{"compound": "CdCu2S2Se2Sn", "space_group": "#5", "method": "rMS-RPBEl", "remark": "doubtful: it includes the strain energy of another functional's geometry", "ΔHf [eV atom⁻¹]": -0.28}
{"compound": "HfPtSe6Sn", "space_group": "#146", "system": "at 3 GPa", "method": "LDA", "computed E_gap [eV]": 0.28}
{"compound": "CoPd2Pt", "space_group": "#119", "method": "PET-OMat-S (machine-learned potential)", "bulk modulus [GPa]": 171}
{"compound": "NaAlSiTe4", "space_group": "I-4", "method": "vdW-DF-C09", "orientationally averaged effective hole mass (harmonic average) [mₑ]": 1.001, "Voigt–Reuss–Hill shear modulus [GPa]": 9.39, "VRH-averaged elastic modulus E [GPa]": 23.59, "C11 [GPa]": 36.56, "C12 [GPa]": 7.26}
{"compound": "C4WZr4", "space_group": "#87", "method": "vdW-DF-C09", "D(E) averaged from about 0.2 eV below to about 0.2 eV above EF [states/eV per atom]": 0.407}
{"compound": "ZrNb2Al4", "space_group": "I4/mmm", "method": "PBEsol", "reflectivity at 589 nm [%]": 50.88, "refractive index n (λ = 589 nm)": 3.542, "extinction coefficient at 589 nm": 2.866, "refractive index n (λ = 193 nm)": 1.709, "extinction coefficient at 193 nm": 2.769}
{"compound": "Co2AgNi2Al5", "space_group": "Amm2", "method": "PBEsol", "D(E) averaged from about 0.2 eV below to about 0.2 eV above EF [states/eV per atom]": 0.436, "spin polarization ratio near the Fermi energy [%]": 16.67, "highest spin magnetic moment among all atomic sites [μ_B]": 0.321}
{"compound": "CuMgO6Zn4", "space_group": "#143", "method": "SevenNet-l3i5 (machine-learned potential)", "Voigt–Reuss–Hill shear modulus [GPa]": 28.52, "VRH-averaged elastic modulus E [GPa]": 79.18, "C11 [GPa]": 162.8, "C12 [GPa]": 109.8, "C13 [GPa]": 91.58, "C33 [GPa]": 153.7}